Calculated properties

monoclinic V6O11F (#5)
functional: r2SCAN+U
states at the Fermi level: 0.21 per eV per atom

orthorhombic RaVOF4 (#43)
functional: r2SCAN+U
magnetisation: 0.11 T

cubic calcium copper iridium oxide CaCu3Ir4O12 (#204)
functional: r2SCAN
wavelength (dip in reflectance): 740 nm
reflectance (dip in reflectance): 19 %

hexagonal potassium chromium telluride KCr3Te3 (#176)
functional: HSE06
calculated least direct gap: 1.17 eV
calculated band gap with spin-orbit coupling: 1.04 eV

MgRh14Ir (P4/mmm)
functional: r2SCAN
interband ε2 (3 eV): 15
interband ε2 (5 eV): 4.2

monoclinic Ag2GeF8 (#12)
functional: r2SCAN+rVV10
formation energy: -1.91 eV/atom

monoclinic chromium arsenide CrAs4 (#15)
functional: r2SCAN
elastic constant (C11): 134 GPa
elastic constant (C12): 34.3 GPa
elastic constant (C13): 14.2 GPa
elastic constant (C22): 133 GPa
elastic constant (C23): 11.0 GPa
elastic constant (C33): 132 GPa

tetragonal yttrium rhodium boride Y3Rh5B2 (#127)
functional: r2SCAN
remark: metallic, and in good metals electrons carry most of the heat
bulk over shear modulus: 2.23
longitudinal sound speed: 5.38 km/s
transverse sound speed: 2.85 km/s
mean sound speed: 3.19 km/s
Debye temperature: 380 K
minimum lattice thermal conductivity: 0.99 W/(m K)